Computed values

According to harmonic transition-state theory on r2SCAN+rVV10//rev-vdW-DF2, H loss from SiHCl3* to give SiCl3* and H* on the Si-terminated (112) facet of tetragonal-phase WSi2 already carrying 6.4 Br adatoms per nm² (1.24 nm² cell) (remark: the same calculation in rev-vdW-DF2 missed its lab check on clean surfaces' barriers; the layer has a lower arrangement that the search missed; the barrier may be too high, as the path starts above the reactants' lowest state; the surface itself rearranges; the layer rearranges into a higher form than its reference, and a lower one may exist; may be too fast, as any rise to the separated fragments isn't counted) has a common logarithm of the reaction probability per surface collision from the gas phase at 300 °C, layer blocking not included of -15.1. At the harmonic transition-state theory on rev-vdW-DF2 level, the reaction Mo((CH3)3CN)2(N(CH3)2)2* → Mo((CH3)3CN)(N(CH3)2)2* + (CH3)3CN* on Mo(110) precovered with 4.6 CO per nm² (1.75 nm² cell) (remark: this method missed its lab check on clean surfaces' barriers; any barrier to entering the layer is left out; may be too fast, as any rise to the separated fragments isn't counted) shows a common logarithm of the reaction probability per surface collision from the gas phase at 300 °C, layer blocking not included of 0.0. At the harmonic transition-state theory on r2SCAN+rVV10//rev-vdW-DF2 level, the reaction AlH3(N(CH3)3)* → AlH2(N(CH3)3)* + H* on Ru(0001) precovered with 1.3 hfac per nm² (1.59 nm² cell, hfac: hexafluoroacetylacetonate) (remark: the same calculation in rev-vdW-DF2 missed its lab check on clean surfaces' barriers; may be too fast, as any rise to the separated fragments isn't counted) shows a common logarithm of the reaction probability per surface collision from the gas phase at 300 °C, layer blocking not included of 0.0. At the harmonic transition-state theory on RPBE//rev-vdW-DF2 level, the surface reaction Zn(C2H5)2* → Zn(C2H5)* + C2H5* on the (111) facet of Ir precovered with 3.1 acac nm⁻² (1.61 nm² cell, acac: acetylacetonate) (remark: the layer has a lower arrangement that the search missed; the layer rearranges into a higher form than its reference, and a lower one may exist; the search may have missed a lower arrangement of the layer; getting through the layer probably has a higher barrier; may be too fast, as any rise to the separated fragments isn't counted) shows a common logarithm of the reaction probability per surface collision from the gas phase at 300 °C, layer blocking not included of -28.1. At the harmonic transition-state theory on rev-vdW-DF2 level, the reaction Rh(C2H4)2(Cp)* → Rh(C2H4)(Cp)* + C2H4* on Rh(211) precovered with 7.9 NH per nm² (1.78 nm² cell) (remark: this method missed its lab check on clean surfaces' barriers; the layer rearranges into a higher form than its reference, and a lower one may exist; any barrier to entering the layer is left out; may be too fast, as any rise to the separated fragments isn't counted) shows a common logarithm of the reaction probability per surface collision from the gas phase at 300 °C, layer blocking not included of -7.4. According to harmonic transition-state theory on RPBE//rev-vdW-DF2, the reaction Co(iPr-dad)2* → Co(iPr-dad)* + iPr-dad* on Si-terminated CoSi2(111) precovered with 6.1 H per nm² (1.49 nm² cell, iPr-dad: 1,4-diisopropyl-1,4-diazabutadiene) (remark: a structure isn't fully relaxed; any barrier to entering the layer is left out; may be too fast, as any rise to the separated fragments isn't counted) has a common logarithm of the reaction probability per surface collision from the gas phase at 300 °C, layer blocking not included of -29.5. At the harmonic transition-state theory on r2SCAN+rVV10//rev-vdW-DF2 level, the surface reaction SiH2Cl2_ad → SiHCl2_ad + H_ad on Si-terminated NbSi2(10-12) in the presence of 16.3 coadsorbed F per nm² (1.53 nm² cell) (remark: the same calculation in rev-vdW-DF2 missed its lab check on clean surfaces' barriers; the layer has a lower arrangement that the search missed; the surface itself rearranges; counts from the reactant's rearranged layer; may include a further rebuilding of the surface; no saddle, and the path may rise further) shows a common logarithm of the reaction probability per surface collision from the gas phase at 300 °C, layer blocking not included of -12.8.